DFT results

At the DFT-r2SCAN level, an O atom (bonded to 3 Ga; 3.69 Å from the defect) at an O vacancy (charge 0; the missing O was bonded to 2 Ga and 1 Zn; nearest metals Ga at 1.5 Å, Ga at 1.6 Å, Zn at 2.7 Å, Ga at 3.0 Å and Ga at 3.5 Å) in amorphous oxide with a metal composition of In:Ga:Zn = 1:4:1 (remark: not checked against measurements; a learned potential made the glass; with the core hole its sign may differ) shows an initial-state O 1s core-level binding energy shift relative to the O average in the defect-free film of 0.68 eV and an O 1s binding energy shift in the initial-state approximation, relative to the same atom without the defect of -0.03 eV.
According to DFT-r2SCAN, N on Si's site near the interface of Si4O5N2 on Si(001) (3.9 Å into the Si from interface 1) (remark: one site in one model; one charge is only metastable; the same calculation in HSE06 missed its lab check) has an Et − Ev (+1/0), Si of -0.08 eV.
According to HSE06 ΔSCF on r2SCAN geometries, the complex formed by a Ge dopant on an In site and a Zn dopant on an In site in cubic In2O3 (charge 0, on the In site with 6 O at 2.18 Å and the In site with 6 O at 2.13 to 2.23 Å, atom: Zn with 6 O at 2.03 to 2.55 Å, part of the defect) (remark: such values missed their lab check, which had only other elements) has a Zn 2p core-level shift with respect to Zn_In in the -1 charge state of 0.57 eV.
At the PBEsol on HSE06 geometries level, a Ga vacancy with added H (charge -2; 3.0 Å into the amorphous InGa3Zn2O8 from the interface; nearest its centre are H at 0.4 Å, O at 1.2 Å and O at 1.9 Å) in a stack of amorphous HfO2 on amorphous InGa3Zn2O8 (remark: atoms' shifts narrowly missed their lab check; one small model of the interface; includes a wider rearrangement of the stack; an unsure alignment) shows an initial-state O 1s XPS shift produced by the defect at a single atomic site 1.2 Å from its center of 0.65 eV, an initial-state O 1s XPS shift produced by the defect at a single atomic site 1.9 Å from its center of -0.93 eV, an initial-state O 1s XPS shift produced by the defect at a single atomic site 2.3 Å from its center of -1.12 eV, an initial-state Ga 2p XPS shift produced by the defect at a single atomic site 2.4 Å from its center of 0.23 eV, an initial-state O 1s XPS shift produced by the defect at a single atomic site 2.5 Å from its center of -1.23 eV and an initial-state Zn 2p XPS shift produced by the defect at a single atomic site 2.6 Å from its center of -0.75 eV.